First-principles data

HfCl4 adsorbed on a full inhibitor layer of HCOOH (bound by HCOOH + OH* → CHO2* + H2O; 6.7 per nm²) on a-HfO2 (6.7 OH/nm²) (simulation cell cross-section 1.19 nm²) was studied in transition-state theory on r²SCAN+rVV10 (remark: not checked against measurements; one patch of a glass that a learned potential made; with estimated vibrations), where its Arrhenius desorption activation energy of the intact molecule at 250 °C equals 1.17 eV, its log10(A_des / s⁻¹) for molecular desorption at 250 °C equals 18.6, its common logarithm of k_des in s⁻¹ for the molecularly adsorbed species leaving intact at 150 °C equals 4.7, its common logarithm of k_des in s⁻¹ for the molecularly adsorbed species leaving intact at 250 °C equals 7.3 and its common logarithm of k_des in s⁻¹ for the molecularly adsorbed species leaving intact at 350 °C equals 9.1.
Within r²SCAN+rVV10, the reaction Mn(EtCp)2 → C14H17Mn* + H* (by C-H scission, on the surface's metal atoms; Mn(EtCp)2 = bis(ethylcyclopentadienyl)manganese) on bare TiN(100) surface (simulation cell cross-section 1.16 nm²) (remark: this method missed its lab check on barriers; crowded by its periodic images; the adsorbed molecule has a nearly broken bond) is found to have a barrier height measured from the adsorbed state of 0.55 eV.